Simulation summary

1. baddeleyite (zirconia), Rh_Zr, charge 0, spin 1/2, about C1 symmetry, nucleus: Zr with 7 O at 2.07 to 2.27 Å, 3.61 Å from the atom with the most spin: DFT-HSE06 (remark: hardly checked against measurements for such a metal; the isotropic part is numerically unsure by about 3 MHz; the isotropic part lacks core polarization) principal ⁹¹Zr hyperfine value (smallest in size) -2.69 MHz, principal ⁹¹Zr hyperfine value (middle in size) -2.80 MHz, principal ⁹¹Zr hyperfine value (largest in size) -5.87 MHz